Computed values

We ran DFT-PBEsol on GeSi3O8 (Immm) (-1.5% biaxial strain in the (001) plane) and found that its maximum first-shell Ge–neighbour separation r_max is 1.888 Å and its out-of-plane strain ε⊥ for the (001) orientation is 0.467 %.